Formula  Symmetry  Case  Method  Remark  Result
KCNS  -  (010)-oriented slab, thickness ≈ 13 Å, O substituted for the outermost S  optB88-vdW  -  calculated E$_{gap}$ 4.2 eV
Y$_4$HfCN$_4$  I4/m  -  r2SCAN meta-GGA  -  formation energy per atom -1.8 eV atom⁻¹
ZnAl$_2$SeTe$_3$  P1  neutral vacant Zn site, periodic cell with 35 atoms  r2SCAN meta-GGA  doubtful  net spin magnetisation per cell 0.000 μB
Pb$_3$SSe$_2$  C2/c  neutral Se-on-Pb antisite defect (site 2 of 2), 36 atoms per supercell, pure elements as reference  SOGGA  doubtful: it includes the strain energy of another functional's geometry  ΔE$_f$ 2.1 eV
Ta$_3$AsP$_2$  P$\bar{6}$m2  (11$\bar{2}$0) face, 5.0-Å-thick slab  HSE06 hybrid DFT  -  mean density of states in a window of roughly ±0.2 eV centred on E$_F$ 0.571 states/eV per atom
Ta4FeCo  I422  neutral H interstitial, 24-atom cell  HISS  -  mean density of states in a window of roughly ±0.4 eV centred on E$_F$ 0.602 states/eV per atom
Sc2Sb2S3Se3  R3m  Cl substituting for S (site 1 of 3), 1 in 12  r2SCAN+rVV10  -  calculated widest band gap in the vicinity of the Fermi level 1.260 eV; calculated gap between the highest occupied and lowest unoccupied levels 0.000 eV
Li$_2$BaSiTe$_4$  I$\bar{4}$2m  (100) face, 7.5-Å-thick slab  DFT-LDA  -  EA 4.1 eV